Computed values

Formula, System, Method, Remark, Areal density of contacts from the film's Zr to the electrode's Mo [per nm²], Shortest length of contacts from the film's Zr to the electrode's Mo [Å], Mean length of contacts from the film's Zr to the electrode's Mo [Å]
shorted metal-ferroelectric-metal structure of Pca2_1 Hf0.5Zr0.5O2(001) with Mo(110) as top and bottom electrodes, "8 cation planes thick, ordered alloy, bcc Mo strained to fit the film, abrupt single-domain model, polarization counted from cubic fluorite, at the interface that the polarization points toward", r2SCAN+rVV10, not checked against measurements; the film reconstructed here, 13.9, 2.80, 3.18
shorted capacitor of polar (Pca21) Hf0.5Zr0.5O2 (001) on W(110) and under Mo(110), "8 cation planes thick, ordered alloy, bcc W and bcc Mo strained to fit the film, abrupt single-domain model, polarization counted from cubic fluorite, polarized away from the top interface, at the interface that the polarization points away from", r2SCAN+rVV10, not checked against measurements, 13.9, 2.95, 3.42